DFT results

Sc3Pd2Ag [#123] / PBEsol+DMFT / highest long-lived on-site d-electron moment in the paramagnetic (PM) phase 0.000 μB / maximum short-time (τ = 0) d-shell moment 0.741 μB / mass enhancement m*/m 1.004
Ba2AuO2Cl [#166], +2% (11-20) biaxial strain, out-of-plane dimension fixed / GGA-PBEsol / lowest optical-branch frequency at the BZ center (negative for an imaginary mode) 38.25 cm-1 / direction-averaged optical dielectric constant 3.698 / orientationally averaged refractive index in the long-wavelength limit 1.923
Zr2MnZn3 [#166] / PBEsol+SOC / N(E) within ~0.4 eV of E_F 0.772 states/eV per atom / largest single-site spin moment (m_max) 2.577 μB / magnitude of the largest atomic orbital magnetic moment 0.013 μB
Zn3Se2Te [#25] / HSE06 / calculated electronic band gap 2.00 eV
MgSnP2 [I-42d] / DD-RSH-CAM / calculated lowest direct bandgap 2.130 eV
Li4Al3 [#71] / GGA-PBEsol / lowest optical-branch frequency at the BZ center (negative for an imaginary mode) -33.26 cm-1
Ca2HgNAs [#123] / GGA-PBEsol / elastic stiffness constant C33 138.2 GPa / elastic stiffness constant C44 38.63 GPa / polycrystalline Poisson's ratio ν (Hill average) 0.261 / longitudinal acoustic velocity (polycrystalline average) 4.510 km s⁻¹ / isotropic aggregate V_S 2.566 km s⁻¹ / θ_D^el 313.6 K
RbScCdBr6 [#149] / MACE-MPA-0 (machine-learned potential) / heat of formation -1.64 eV atom⁻¹